Task: estimate the HSE result for 1T-ZrS2 in P-3m1.
Answer: computed least direct gap 2.39 eV

Task: estimate the r²SCAN result for CuHf5As3 in P63/mcm.
Answer: bulk modulus 148 GPa

Q: What does r2SCAN+rVV10 give for MoNbAlO7 in P1?
A: The magnetic moment is 0.00 μB per atom.

Task: estimate the GGA-PBEsol result for GaMn3Ti4 in Im-3m.
Answer: largest atomic moment 0.52 μB, magnetisation 0.09 T, size of the spin polarisation at Fermi level 27 % and lead of parallel spins over the best other order 5 meV per magnetic atom

Q: What does r2SCAN+U give for Fe2Si2O7 in C2/m?
A: The formation energy is -2.43 eV per atom.

Task: estimate the HSE result for BPO4 in F-43m.
Answer: magnetic moment 0.00 μB per atom

Q: What does r²SCAN give for FeThAsN in P4/nmm?
A: The volume is 18.1 Å³ per atom.

Q: What does r2SCAN+rVV10 give for HfCO4 in P21?
A: The volume is 12.3 Å³ per atom.

Task: estimate the PET-MAD, by classical dynamics at 300 K result for Li2Sc3AsS4 in R-3m (temperature: 2400).
Answer: linear thermal expansion at 300 K in dynamics under a universal potential 20.3 10⁻⁶/K

Task: estimate the r²SCAN result for Cr6C in C2/m.
Answer: density 7.36 g/cm³, energy above competing phases 222 meV/atom, cohesive energy 3.86 eV/atom and states at Fermi level 0.67 per eV per atom

Q: What does HSE give for AlScMgSe4 in Imma?
A: The computed band gap is 1.41 eV.

Task: estimate the a learned potential, on a structure that the potential relaxed and DFT didn't result for GaTl3Co4Lu4 in Pmm2.
Answer: volume by a learned potential, on a structure that it relaxed and DFT didn't 19.28 Å³ per atom, formation energy by a learned potential, on a structure that it relaxed and DFT didn't -0.320 eV per atom and energy above rivals by a learned potential, on a structure that it relaxed and DFT didn't 36 meV per atom